First-principles data

Within r2SCAN ΔSCF on r2SCAN+rVV10 geometries, an N atom (in C6H18N3Ti; bonded to 2 C and Ti; accepting an H bond from O; one of 3 alike) of the adsorbed product of the step O-H* + Ti(NMe2)4 → O-Ti(NMe2)3* + HNMe2 on hydroxylated hexagonal La2O3(0001), with 10.0 OH per nm² (coverage 0.83 per nm²) (remark: not checked against measurements; one of several forms of this termination; the surface is metastable, as it has a lower form; the product may have lower forms) is found to have an initial-state part of the N 1s shift (relative to N bonded to 2 C and Ti in gaseous Ti(NMe2)4) of -0.79 eV.
an O vacancy near the interface of SiO2 on 4H-SiC(1-100) (0.4 Å into the amorphous SiO2 from interface 1, at a site bonded to 2 Si) was studied in r²SCAN (remark: one site in one model; its rebonding leaves an atom further out short of a bond; involves a charge that breaks a bond of the interface's own; the same calculation in HSE06 missed its lab check), where its 0/-1 trap level above the valence band edge of 4H-SiC equals 2.09 eV.